Computed values

crystal & space group & case & functional & remark & result & observed \\
\hline
Zr$_{5}$CN$_{4}$ & C2/m & (101) surface plane & r2SCAN & - & surface energy 1.6 J/m² & - \\
Sc$_{6}$Ge$_{2}$CSe$_{3}$ & C2/m & (131) surface plane & r2SCAN & on (131), with the saddle 0.26 eV below the gas & barrier to splitting gaseous NH3 in r2SCAN 0.00 eV & - \\
Sr2InSb2F & P42/mcm & (100) surface & r2SCAN+rVV10 & - & surface energy 0.6 J/m² & - \\
Co$_{5}$Pt$_{4}$ & C2/m & - & r2SCAN & - & energy of formation -0.1 eV per atom & - \\
Be2CO4 & R-3 & - & DD-r2SCANH & - & calculated band gap 11.4 eV & - \\
LiTaTeO$_{6}$ & R3 & - & HSE06 & - & calculated band gap 4.2 eV & - \\
Zn8TlAl7As8S8 & R3m & - & r2SCANh & - & calculated band gap with spin-orbit coupling 1.76 eV; density 4.25 g/cm³; energy above competing phases 31 meV/atom & - \\
orthorhombic perovskite LaGaO$_{3}$ & - & - & a fit to the RPA's screening (on r2SCAN's bands) & - & inverse range of the screening 1.48 Å⁻¹ & - \\
MgCu$_{2}$Be$_{3}$ & P6/mmm & (11$\bar{2}$1) surface plane & r2SCAN & - & surface energy 1.9 J/m² & - \\
Rb$_{2}$CrSe$_{3}$ & C2/m & - & HSE06 & - & calculated band gap 1.8 eV & - \\
ScGe$_{3}$Nb$_{10}$S$_{20}$ & C2/m & (001) surface plane & r2SCAN & - & work function 5.2 eV & - \\
CdIn2S4 & Fd-3m & - & r2SCAN & - & binding energy of a hydrogen-like acceptor 154.01 meV; orbital radius of a hydrogen-like acceptor 3.7 Å; binding energy of a hydrogen-like donor 13.25 meV; orbital radius of a hydrogen-like donor 42.9 Å; static permittivity that screens a point charge 12.6 & - \\
Os$_{2}$Ir$_{3}$Pd$_{2}$ & R$\bar{3}$m & no spin & r2SCAN & - & volume 14 Å³ per atom & - \\
BaSO$_{4}$ & Pnma & neutral barium monovacancy & r2SCAN & - & change of the net moment by a vacancy 2 μB & - \\
PtCuZn2 & I4/mmm & - & r2SCAN+rVV10 & - & energy of formation -0.4 eV per atom & - \\
Lu$_{2}$BiO$_{2}$ & Amm2 & - & r2SCAN+rVV10 & - & density 9.90 g/cm³; energy above competing phases 50 meV/atom; cohesive energy 6.35 eV/atom; states at Fermi level 0.12 per eV per atom & - \\
MgCrZr$_{2}$N$_{4}$ & I$\bar{4}$m2 & hydrogen interstitial & r2SCAN & - & binding energy of one added H atom -1.65 eV; volume that one added H atom takes up 5.2 Å³; change of the cell's net moment with one H atom added 0.20 μB & - \\
Cs$_{2}$Rh$_{2}$Cu$_{4}$P$_{5}$ & I4/mmm & - & r2SCAN & - & shear modulus 35 GPa; Young's modulus 87 GPa & - \\
LiMg$_{4}$RhF$_{12}$ & I4$_{1}$md & (100) surface plane & r2SCAN & - & surface energy 0.9 J/m² & - \\
CsBa24O24 & Cmmm & - & r2SCAN+rVV10 & - & bulk modulus 23 GPa & - \\
wurtzite MgTe & P6$_{3}$mc & - & r2SCAN+rVV10 & - & energy of formation -1.0 eV per atom & formation enthalpy = -208 kJ/mol (wurtzite (B4), 298 K) \\
ScPd2 & P6222 & - & PBEsol & - & energy of formation -0.9 eV per atom & - \\
Ni$_{2}$Ga$_{2}$Ge & P6$_{3}$/mmc & (20$\bar{2}$5) surface plane, no spin & r2SCAN & - & work function 4.4 eV & - \\
FePd$_{13}$ & C2/m & (100) surface plane & r2SCAN & - & surface energy 1.6 J/m² & - \\
Ca3SiO4(O2) & C2/c & - & r2SCAN+rVV10 & - & energy of formation -3.0 eV per atom & - \\
Sr$_{2}$Pt$_{2}$Al & P2$_{1}$/c & - & r2SCAN & - & volume 24 Å³ per atom & - \\
Ni$_{2}$Rh$_{3}$ & P2$_{1}$/m & - & r2SCAN & - & largest atomic moment 1.13 μB; magnetisation 0.96 T; size of the spin polarisation at Fermi level 54 %; lead of parallel spins over the best other order 27 meV per magnetic atom & - \\
FeTiTe & F$\bar{4}$3m & - & r2SCAN & - & energy of formation -0.4 eV per atom & - \\
CuAu2Hg2 & Cmmm & (041) surface & r2SCAN & perhaps lowered by a distortion & surface energy 0.6 J/m² & - \\
yttrium aluminium monoclinic (Y$_{4}$Al$_{2}$O$_{9}$) & - & - & DD-r2SCANH with spin-orbit coupling & - & calculated band gap 7.5 eV & - \\
Ag$_{2}$HgGeTeS$_{3}$ & Cm & - & HSE06 & - & calculated least direct gap 0.88 eV & - \\
Ta$_{2}$O$_{5}$ & Cmc2$_{1}$ & no spin & r2SCAN & - & calculated band gap 3.4 eV & Ta2O5 (phase not stated): band gap = 4.0 eV \\